Simulation summary

Within PBEsol+DMFT, In1 N1 Ti2 [R-3m] is found to have a largest screened d-shell local moment in the paramagnetic phase of 0.136 μB, a highest instantaneous on-site magnetic moment of the d electrons of 1.562 μB and a quasi-particle mass in units of the bare band mass of 1.235.
Within PBEsol+DMFT, D022 NbAl3 is found to have a largest screened d-shell local moment in the paramagnetic phase of 0.070 μB, a highest instantaneous on-site magnetic moment of the d electrons of 1.700 μB and a quasi-particle mass in units of the bare band mass of 1.085.
Ir1 Mg1 Ru1 Ti1 [F-43m] was studied in PBEsol+DMFT, where its largest screened d-shell local moment in the paramagnetic phase equals 0.065 μB, its highest instantaneous on-site magnetic moment of the d electrons equals 1.545 μB and its quasi-particle mass in units of the bare band mass equals 1.097.
Within PBEsol+DMFT, Mo3 S4 Se2 [Cm] is found to have a largest screened d-shell local moment in the paramagnetic phase of 0.161 μB, a highest instantaneous on-site magnetic moment of the d electrons of 1.774 μB and a quasi-particle mass in units of the bare band mass of 1.139.
Within PBEsol+DMFT, Cu3 Mg1 Ti2 [P4/mmm] (lattice fixed to that of MgTi2Pd3) is found to have a largest screened d-shell local moment in the paramagnetic phase of 0.482 μB, a highest instantaneous on-site magnetic moment of the d electrons of 1.718 μB and a quasi-particle mass in units of the bare band mass of 1.371.
Mn2CoAl [F-43m] was studied in PBEsol+DMFT, where its largest screened d-shell local moment in the paramagnetic phase equals 3.168 μB and its highest instantaneous on-site magnetic moment of the d electrons equals 3.422 μB.
Within PBEsol+DMFT, Al1 Ni2 Ru3 [P3m1] is found to have a largest screened d-shell local moment in the paramagnetic phase of 0.185 μB, a highest instantaneous on-site magnetic moment of the d electrons of 1.585 μB and a quasi-particle mass in units of the bare band mass of 1.439.
Within PBEsol+DMFT, Ag1 Cu1 Nb1 [P6_3/mmc] is found to have a largest screened d-shell local moment in the paramagnetic phase of 0.081 μB, a highest instantaneous on-site magnetic moment of the d electrons of 1.774 μB and a quasi-particle mass in units of the bare band mass of 1.115.
Within PBEsol+DMFT, Pd1 Pt1 Si1 [F-43m] is found to have a largest screened d-shell local moment in the paramagnetic phase of 0.019 μB, a highest instantaneous on-site magnetic moment of the d electrons of 0.755 μB and a quasi-particle mass in units of the bare band mass of 1.014.
V2O [P-3m1] was studied in PBEsol+DMFT, where its largest screened d-shell local moment in the paramagnetic phase equals 0.316 μB, its highest instantaneous on-site magnetic moment of the d electrons equals 1.867 μB and its quasi-particle mass in units of the bare band mass equals 1.488.
Within PBEsol+DMFT, Mo1 Nb2 Sc1 [Immm] is found to have a largest screened d-shell local moment in the paramagnetic phase of 0.124 μB, a highest instantaneous on-site magnetic moment of the d electrons of 1.759 μB and a quasi-particle mass in units of the bare band mass of 1.104.
Ba1 N2 Ti1 [P4/nmm] (lattice fixed to that of BaHfN2) was studied in PBEsol+DMFT, where its largest screened d-shell local moment in the paramagnetic phase equals 0.000 μB and its highest instantaneous on-site magnetic moment of the d electrons equals 1.382 μB.
Within PBEsol+DMFT, Pt3 Ti1 [I4/mmm] is found to have a largest screened d-shell local moment in the paramagnetic phase of 0.075 μB, a highest instantaneous on-site magnetic moment of the d electrons of 1.549 μB and a quasi-particle mass in units of the bare band mass of 1.034.
Within PBEsol+DMFT, C3 Ta2 V1 [P4/mmm] is found to have a largest screened d-shell local moment in the paramagnetic phase of 0.235 μB, a highest instantaneous on-site magnetic moment of the d electrons of 1.796 μB and a quasi-particle mass in units of the bare band mass of 1.190.
Within PBEsol+DMFT, Au1 Ga1 V1 [P-62m] (lattice fixed to that of VIrGa) is found to have a largest screened d-shell local moment in the paramagnetic phase of 1.612 μB, a highest instantaneous on-site magnetic moment of the d electrons of 2.438 μB and a quasi-particle mass in units of the bare band mass of 2.692.
Within PBEsol+DMFT, Co1 In1 Sc2 [P4/mmm] ((100)-plane biaxial strain: -1%) is found to have a largest screened d-shell local moment in the paramagnetic phase of 0.570 μB, a highest instantaneous on-site magnetic moment of the d electrons of 1.517 μB and a quasi-particle mass in units of the bare band mass of 1.729.